{"compound": "AuCu4", "space_group": "C2/m, No. 12", "system": "V_Au[0] defect, periodic cell with 30 atoms", "method": "DFT-HSE06", "density of states within about 0.4 eV of the Fermi energy [states/eV per atom]": 0.222}
{"compound": "Y6ZnTe3S2", "space_group": "C2/m", "system": "I substituting for Te (site 1 of 2), 1 in 9", "method": "optB88-vdW", "density of states within about 0.4 eV of the Fermi energy [states/eV per atom]": 0.454}
{"compound": "Ir3NiSi2", "space_group": "P-4m2, No. 115", "method": "r2SCAN-L", "density of states within about 0.4 eV of the Fermi energy [states/eV per atom]": 0.603}
{"compound": "Cu3Au-type Pt3Ti", "system": "Bi_Pt defect, 1 out of 24", "method": "DFT-HSE06", "density of states within about 0.4 eV of the Fermi energy [states/eV per atom]": 0.583}
{"compound": "TaPd2", "space_group": "Immm", "system": "As substituting for Pd, 1 in 18", "method": "HISS", "density of states within about 0.4 eV of the Fermi energy [states/eV per atom]": 0.367}
{"compound": "Pd6PtV", "space_group": "P4/mmm, No. 123", "method": "DFT-r2SCAN", "density of states within about 0.4 eV of the Fermi energy [states/eV per atom]": 1.019, "max. atomic spin moment ms [μB]": 0.007}
{"compound": "Zr3MoRu2Si3", "space_group": "Cm", "system": "neutral Si vacancy (next to 1 Mo, 2 Ru and 6 Zr), 27-atom cell", "method": "HISS", "density of states within about 0.4 eV of the Fermi energy [states/eV per atom]": 0.272}
{"compound": "ScPt2Zn3", "space_group": "P6/mmm", "system": "Ti substituting for Sc, 1 in 6", "method": "DFT-PBEsol", "density of states within about 0.4 eV of the Fermi energy [states/eV per atom]": 0.497, "spin polarisation near the Fermi level [%]": -0.23, "max. atomic spin moment ms [μB]": 0.219}
{"compound": "AuGaZr4", "space_group": "P4/mcc, No. 124", "method": "HISS", "density of states within about 0.4 eV of the Fermi energy [states/eV per atom]": 0.875}
{"compound": "SnSi15", "space_group": "P3m1", "system": "neutral Si interstitial, 64-atom cell", "method": "DFT-HSE06", "remark": "doubtful: a label or description may not fit the structure that was computed", "density of states within about 0.4 eV of the Fermi energy [states/eV per atom]": 0.059}
{"compound": "BRh3Sn", "space_group": "I4/mcm, No. 140", "system": "Sb_Sn defect, 1 out of 6", "method": "DFT-HSE06", "density of states within about 0.4 eV of the Fermi energy [states/eV per atom]": 0.289}
{"compound": "In5IrZr", "space_group": "P4/mmm, No. 123", "method": "DFT (LDA)", "density of states within about 0.4 eV of the Fermi energy [states/eV per atom]": 0.452}
{"compound": "Ru2Ta2C3", "space_group": "P-1", "method": "DFT (LDA)", "density of states within about 0.4 eV of the Fermi energy [states/eV per atom]": 0.400}
{"compound": "Fe2MnNi2Pt", "space_group": "Pmmm, No. 47", "system": "V_Pt[0] defect, periodic cell with 36 atoms", "method": "DFT-PBEsol", "density of states within about 0.4 eV of the Fermi energy [states/eV per atom]": 0.974, "total spin magnetic moment of the cell [μB]": 0.000, "max. atomic spin moment ms [μB]": 2.954}
{"compound": "CrV3Zr2", "space_group": "R-3m, No. 166", "system": "Hf_Zr defect, 1 out of 8", "method": "DFT-r2SCAN", "density of states within about 0.4 eV of the Fermi energy [states/eV per atom]": 1.321}
{"compound": "MgPdZr", "space_group": "P31m, No. 157", "system": "V_Mg[0] defect, periodic cell with 27 atoms", "method": "DFT-HSE06", "density of states within about 0.4 eV of the Fermi energy [states/eV per atom]": 0.593}